We ran r2SCAN+rVV10 on the reaction SiH2* → SiH* + H* (decomposition of an adsorbed fragment; the group's H moves to a surface Si atom that is bonded to its site) bridging neighbouring atoms of two dimers in one row (Si and Si) on otherwise adsorbate-free Si(001) 2×1 surface with one Ge atom in the subsurface directly under the adsorption site (in-plane supercell area 2.36 nm²) (remark: a state with two lone dangling bonds may have a lower, spin-polarized form) and found that its zero-point correction to the reaction energy is -0.04 eV.
When the etch step (*Si)2(*SiF)SiF + F2(g) → (*Si)2SiF2 + *SiF2 (F2 breaking the Si-Si dimer bond; biaxially strained by -2%) on Si(100)-(2×1), with one F on each dimer atom (1.14 nm² cell) is calculated with r2SCAN+rVV10, the zero-point correction to the reaction energy (from the separated reactants to the product) is 0.09 eV.